Simulation summary

| formula | symmetry | system | theory | WF [eV] |
|---|---|---|---|---|
| Zr3MoC2N2 | Cm | (010) surface, thickness t = 6.4 Å | r2SCAN | 3.09 |
| Pt3Ag2 | - | slab model of the (0001) surface, ca. 12 Å thick | r2SCAN-L | 5.78 |